Simulation summary

[HSE06 on r2SCAN geometries] amorphous InGaZnO₄ with a low mass density of 4.75 g cm⁻³, Zn atom (bonded to 4 O at 1.95 to 2.03 Å), sample 3, generated by quenching, no defect introduced (remark: such values missed their lab check; a learned potential made the glass): quadrupole coupling C_Q of ⁶⁷Zn = 10.0 MHz